Calculated properties

Within DD-RSH-CAM, substitutional Sn on the Te site in rhombohedral Bi2Te3 (R-3m) (at the 6c lattice site, which has 3 bismuth and 2 tellurium atoms as neighbours (mean distance 3.36 Å)) (remark: this charge state isn't settled) is found to have a distance from the Sn atom to its nearest neighbour, Te (charge +4) of 2.85 Å, a displacement of the Sn atom from the lattice site (charge +4) of 1.88 Å, a distance from the Sn atom to its nearest neighbour, Te (charge +3) of 2.94 Å, a displacement of the Sn atom from the lattice site (charge +3) of 1.17 Å, a distance from the Sn atom to its nearest neighbour, Te (charge +2) of 2.94 Å and a displacement of the Sn atom from the lattice site (charge +2) of 1.04 Å.